Simulation summary

PdCuSn4 [P4/mmm], -0.75% uniaxial strain along [001]
functional: HSE
near-Fermi-level density of states (DOS, window half-width ≈ 0.2 eV): 0.328 states/eV per atom
E_strained − E_unstrained: 0.441 meV per atom
uniaxial normal stress (compression negative): -0.673 GPa

Sc4Ag2CuAl [R-3m, No. 166]
functional: r²SCAN
formation energy: -0.33 eV per atom

CuS2C2O6H6 [P-1, No. 2]
functional: rev-vdW-DF2
remark: doubtful
average electron effective mass: 3.77 m0

CdMnGe [P4/nmm]
functional: HSEsol
magnetization M: 0.00 μB per atom